Calculated properties

baddeleyite-type TiO2, copper at the titanium position, 1 in 8 by r2SCAN -> lattice parameter a 4.823 Å, length of lattice vector b 4.823 Å, unit cell dimension c 5.092 Å, mean dopant–neighbour distance over the 7 closest atoms 2.064 Å, atomic volume change ΔΩ/Ω0 0.603 %
monoclinic CoAl7 (space group P2/m, monoclinic), gallium at the aluminum position (site 2 of 5), 1 in 28 by r2SCAN -> lattice parameter a 4.675 Å, length of lattice vector b 2.813 Å, unit cell dimension c 9.057 Å, mean dopant–neighbour distance over the 12 closest atoms 2.827 Å, atomic volume change ΔΩ/Ω0 0.088 %
rhombohedral TiTaC2 (space group R-3m, rhombohedral), molybdenum at the titanium position (site 2 of 3), 25% Mo by r2SCAN -> lattice parameter a 3.114 Å, unit cell dimension c 60.89 Å, mean dopant–neighbour distance over the 6 closest atoms 2.192 Å, atomic volume change ΔΩ/Ω0 -0.018 %
trigonal In3Se2S (space group P3m1, trigonal), arsenic at the selenium position (site 1 of 4), 1 in 12 by r²SCAN+D3(BJ) -> lattice parameter a 3.999 Å, unit cell dimension c 24.57 Å, mean dopant–neighbour distance over the 3 closest atoms 2.574 Å, atomic volume change ΔΩ/Ω0 -0.280 %